Computed values

Compound & Theory & Remark & E$_{ads}$ (vs. isolated atom, negative = bound) [eV] \\
\hline
single ruthenium adatom on Cu(100) whose surface layer is a quarter In & r²SCAN+rVV10 & this method missed its lab check on metal adatoms; the adatom is metastable, as it's lower once it enters or rearranges the surface; the added element's arrangement is assumed & -3.819 \\